Simulation summary

GaTi6N in R-3 by MACE-MPA-0 (machine-learned potential) => minimum optical phonon frequency ω_min at the Γ point (imaginary modes negative) 94.28 1/cm
MnAgSi in P4/nmm by GGA-PBEsol => minimum optical phonon frequency ω_min at the Γ point (imaginary modes negative) 79.58 1/cm
Pt2Ni7 in P-31m by EAM (force field) => minimum optical phonon frequency ω_min at the Γ point (imaginary modes negative) 87.37 1/cm
Al4AgGdGe2 in R-3m by SevenNet-l3i5 (machine-learned potential) => minimum optical phonon frequency ω_min at the Γ point (imaginary modes negative) 38.56 1/cm
Mg5Cd2S4Se3 in R3m by PET-MAD-S 1.6+D3(BJ) (machine-learned potential) => minimum optical phonon frequency ω_min at the Γ point (imaginary modes negative) 25.58 1/cm
Ni2TiHfGe4 in P4mm by GGA-PBEsol => minimum optical phonon frequency ω_min at the Γ point (imaginary modes negative) 94.48 1/cm
Hf3Te2Se in R32 by LDA => minimum optical phonon frequency ω_min at the Γ point (imaginary modes negative) 92.95 1/cm
Sr2TeI2 in R-3m by vdW-DF-cx => minimum optical phonon frequency ω_min at the Γ point (imaginary modes negative) 48.72 1/cm
Al4ZnAs4Te in R3m by MACE-MPA-0 (machine-learned potential) => minimum optical phonon frequency ω_min at the Γ point (imaginary modes negative) 38.82 1/cm
C8H18N2O4 in C2/m, at 1 GPa by r2SCAN+D3(BJ) => minimum optical phonon frequency ω_min at the Γ point (imaginary modes negative) -82.33 1/cm
AlMg2NaSe4 in I-42m by SG4 => minimum optical phonon frequency ω_min at the Γ point (imaginary modes negative) 62.67 1/cm, mean high-frequency relative permittivity 4.847, isotropically averaged refractive index n(λ → ∞) 2.202, Δn (ne − no) 0.017
Co7GeSi6 in P4/mmm by SevenNet-0 (machine-learned potential) => minimum optical phonon frequency ω_min at the Γ point (imaginary modes negative) -43.20 1/cm
SnLaSr2O in P4/mmm by SevenNet-0 (machine-learned potential) => minimum optical phonon frequency ω_min at the Γ point (imaginary modes negative) 49.44 1/cm
C18H16S2 in P21/c, at 1.5 GPa by r2SCAN+D3(BJ) => minimum optical phonon frequency ω_min at the Γ point (imaginary modes negative) 45.14 1/cm
Ag5Si3 in C2/m by PET-OMAD-S (machine-learned potential) => minimum optical phonon frequency ω_min at the Γ point (imaginary modes negative) 25.08 1/cm
Lu3BiO6 in R-3 by SevenNet-0 (machine-learned potential) => minimum optical phonon frequency ω_min at the Γ point (imaginary modes negative) 31.49 1/cm
Ag4Li in Immm by GGA-PBEsol => minimum optical phonon frequency ω_min at the Γ point (imaginary modes negative) 49.72 1/cm
Cr3WNb4N4 in Amm2 by MACE-MPA-0 (machine-learned potential) => minimum optical phonon frequency ω_min at the Γ point (imaginary modes negative) 102.5 1/cm
GaMo3C2 in P63/mmc by HSE => minimum optical phonon frequency ω_min at the Γ point (imaginary modes negative) 52.03 1/cm
Ni14PtFe in Amm2 by MACE-MPA-0 (machine-learned potential) => minimum optical phonon frequency ω_min at the Γ point (imaginary modes negative) 89.97 1/cm
ordered La3Ga0.75Al0.25 in P4/mmm by PET-OMat-S (machine-learned potential) => minimum optical phonon frequency ω_min at the Γ point (imaginary modes negative) 12.83 1/cm
ScLa2Te in R-3m by GGA-PBEsol => minimum optical phonon frequency ω_min at the Γ point (imaginary modes negative) 77.65 1/cm
LiTaPtZn in F-43m by LDA => minimum optical phonon frequency ω_min at the Γ point (imaginary modes negative) 165.7 1/cm
Al3As2Sb in Immm by HSE => minimum optical phonon frequency ω_min at the Γ point (imaginary modes negative) -56.12 1/cm